Within r2SCAN+rVV10, RbS2Yb (R-3m) is found to have an occupied S 3p band center relative to the Fermi level of -1.68 eV.